formula & space group & functional & nearest-neighbour bond length d(B–O) [Å] & nearest-neighbour bond length d(Cr–O) [Å] & nearest-neighbour bond length d(In–O) [Å] & nearest-neighbour bond length d(Sr–O) [Å] \\
\hline
Sr6InCrB6O18 & R-3 & r2SCAN+U & 1.36 & 1.99 & 2.18 & 2.53 \\